Q: What does r2SCAN meta-GGA give for vacancy-mediated migration of Cr in trigonal ditungsten carbide [P-31m, No. 162] (substituting for W, as a complex with a vacant W site)?
A: The net Bader charge of the Cr atom in the transition state is 0.84 e, the local magnetic moment on Cr in the transition state is 1.32 μ_B, the V_rel (saddle point) is -6.0 Å³, the shortest Cr-C interatomic distance at the saddle point is 1.98 Å and the shortest Cr-W interatomic distance at the saddle point is 2.46 Å.